Simulation summary

Ga7AlAs8 (F-43m), (1 1 0) facet | r²SCAN+rVV10 | surface energy σ: 0.88 J m⁻²
RbAgHfSe3 (Cmcm) | r2SCAN | E_f: -1.20 eV atom⁻¹
SrPt6As2 (Pa-3), wavelength: 532, thickness: 10 | PBEsol | yellowness (b*): 2 | chroma C*: 2 | flat-surface solar absorptance: 42 % | visible light transmittance of a film 10 nm thick: 24 % | width of the energy window where the principal components of Re ε differ in sign: 0.00 eV | difference in reflectivity between polarization directions at a wavelength of 532 nm: 0 points
BaSnS3 (Pnma), temperature: 300 | PBEsol | PBEsol phonon thermal conductivity in the c direction at 300 K from the Boltzmann transport equation: 1.97 W/m·K
SrSm2O4 (Fd-3m) | r2SCAN | electronic dielectric permittivity εel (r2SCAN meta-GGA): 3.60
VSCl (C2/m) | r²SCAN+U+rVV10 | average volume per atom: 20.2 Å^3/atom
BaPd2S4 (P21/m) | TASK | calculated energy gap: 1.27 eV
VB2O4 (P21/c) | r²SCAN+U | B0: 190 GPa
SrNb4O6 (P4/mmm) | r²SCAN, intrinsic part, bands filled at 300 K | r2SCAN spin Hall conductivity with spin polarization parallel to the spin current: 1 ħ/e S/cm | spin Hall conductivity (r2SCAN): -29 ħ/e S/cm
Ga27As25N2 (P1) | r2SCAN (remark: without LO-TO splitting) | ω_max(Γ): 506 1/cm
Ag2In2Te3Se (C2) | Boltzmann equation in r²SCAN+rVV10 | wave-like tunneling fraction of the lattice thermal conductivity at 300 K from the Boltzmann transport equation with r2SCAN: 8.41 % | lattice thermal conductivity anisotropy κ_max/κ_min at 300 K (dispersion-corrected r2SCAN): 1.09 | lattice thermal conductivity along the least conductive direction at 300 K (dispersion-corrected r2SCAN): 1.07 W/m·K | r2SCAN+vdW average phonon linewidth-to-frequency ratio at 300 K: 6.2 % | orientation-averaged phonon thermal conductivity at 300 K from r²SCAN Boltzmann transport calculations: 1.11 W/m·K
chalcopyrite CuGaTe2, temperature: 300, mass of: Te, mass: 79.0 | Boltzmann equation in r²SCAN, with Te's mass set to 79 | Tr(κph)/3 at T = 300 K from the phonon Boltzmann equation at the r2SCAN level, with one atomic species assigned a different mass: 10.21 W/m·K | largest eigenvalue of κ_lat (r2SCAN, phonon BTE, T = 300 K, one element's mass altered): 10.37 W/m·K | minimum over directions of the lattice thermal conductivity κl at 300 K from r2SCAN Boltzmann transport with mass substitution on one element: 10.12 W/m·K | r2SCAN-BTE phonon thermal conductivity anisotropy factor (highest/lowest direction) at 300 K after changing the atomic mass of one element: 1.02 | r2SCAN BTE isotope-pure κph at T = 300 K, averaged over directions, with one element assigned a different mass: 10.31 W/m·K | average frequency-normalised phonon broadening at 300 K from Boltzmann transport in r2SCAN with a modified mass for one element: 1.44 %
SrMg2Ga2N4 (Cm) | TASK | calculated min. direct gap minus Eg (TASK mGGA): 0.00 eV
Nb2SbS2 (P21/m) | r2SCAN | ρ_calc: 5.93 g/cm3 | signed distance to the hull of all other phases (positive above): 84 meV atom⁻¹ | cohesive energy of the solid: 5.19 eV atom⁻¹ | density of states at the Fermi energy: 0.32 per eV per atom
Hg8Se7S (F-43m) | HSE06 | net magnetization: 0.00 μB per atom
NaBaSi (Cmcm) | anisotropic Eliashberg theory in r²SCAN | anisotropic Eliashberg Tc (r2SCAN, with any spin-orbit correction): 0.0 K
CaLaMnNbO6 (Pc) | HSE06 | calculated minimum direct energy gap: 3.30 eV
IrB3 (P63/mmc) | r2SCAN | shear modulus: 136 GPa | elastic modulus: 354 GPa
Ba6Rh2Ag (P-31m) | r²SCAN+rVV10 | B0: 18 GPa
Ta2Pd3Se8 (Pbam) | r2SCAN | B0: 25 GPa
BeSiSbP (Cc) | r2SCAN | E_f: -0.17 eV atom⁻¹
BaScO3 (Pm-3m) | r2SCAN | difference in reflectivity between polarization directions at a wavelength of 633 nm: 0 points | average interband ε2 from 800 to 2500 nm: 3.1 | ⟨σ_abs⟩/V over the 700–1350 nm band for a small sphere in H₂O: 30.0 μm² per μm³ | ⟨σ_abs⟩/V over the 400–700 nm band for a small sphere in H₂O: 7.1 μm² per μm³
Sr2CaLa2Ti3O12 (P1) | HSE06 | calculated energy gap: 4.11 eV
inverse trirutile Cr2WO6 (P42/mnm) | r²SCAN+U | ρ_calc: 6.81 g/cm3 | signed distance to the hull of all other phases (positive above): -19 meV atom⁻¹ [experimental value: density 6680 kg/m³]
CuZn2AlS4 (I-4), (1 1 0) facet | r2SCAN (remark: may be polar) | surface energy σ: 0.71 J m⁻²
Ca2SiB2O7 (P-421m) | r²SCANh | calculated minimum direct energy gap: 7.69 eV | ρ_calc: 3.33 g/cm3 | signed distance to the hull of all other phases (positive above): -2 meV atom⁻¹
BaLa4Ti4O15 (P3c1) | HSEsol | net magnetization: 0.00 μB per atom
BaMg4Ag (Pmma) | r2SCAN | ρ_calc: 3.41 g/cm3 | signed distance to the hull of all other phases (positive above): 26 meV atom⁻¹ | cohesive energy of the solid: 2.08 eV atom⁻¹ | density of states at the Fermi energy: 0.66 per eV per atom
Bi3O3Se (R-3) | r2SCAN | ρ_calc: 8.50 g/cm3 | signed distance to the hull of all other phases (positive above): 137 meV atom⁻¹ | cohesive energy of the solid: 3.47 eV atom⁻¹ | density of states at the Fermi energy: 0.25 per eV per atom
Pd2MnSn (Fm-3m) | r²SCAN, with independent particles | 193 nm k value of the film: 1.68 | n_film(193 nm): 1.70 | thickness for OD 3 at 193 nm: 64 nm
CuMnO2 (C2/m) | the RPA on the spins' coupling (on r²SCAN+U's orbitals) | E_AFM − EFM (RPA): -43 meV per magnetic atom
In4Sb2S9 (P-3c1) | Boltzmann equation in r²SCAN | wave-like tunneling fraction of the lattice thermal conductivity at 300 K from the Boltzmann transport equation with r2SCAN: 46.60 % | lattice thermal conductivity anisotropy ratio κ_max/κ_min at 300 K (BTE, r2SCAN): 1.28 | 300 K lattice thermal conductivity (LTC) in the lowest-κ direction from r2SCAN Boltzmann transport calculations: 1.06 W/m·K | mean relative phonon linewidth at 300 K (BTE, r2SCAN): 7.37 % | orientation-averaged phonon thermal conductivity at 300 K from r²SCAN Boltzmann transport calculations: 1.16 W/m·K